DFT results

compound	case	functional	remark	surface-normal component of the infrared intensity per cell [km/mol]
(2×1) reconstruction of clean Si(001)	band of the bend of SiH bonded to three Si (2 modes per cell) at the reacting site after the step NH3(g) → NH2* + H* (at the two atoms of one dimer (bare Si and bare Si)), 2.4 nm² per periodic cell	DFT (PBEsol)	not checked against measurements; the product may have lower forms	0.3
hydroxylated α-cristobalite SiO2(101) (single silanols, 4.9 OH/nm²)	band of the bend of CH bonded to two C and Hf (mixed with the bend of OH bonded to Si; the 5th highest in wavenumber of 6 such; 3 modes per cell) at the reacting site after the step O-Hf(C5H5)(NMe2)2* → O-HfH(C5H5)(NMe2)* + MeN=CH2 (earlier: HfCp(NMe2)3 binds at O-H and loses NMe2 as HNMe2), 1.6 nm² per periodic cell	r2SCAN+rVV10	not checked against measurements; the product may have lower forms	74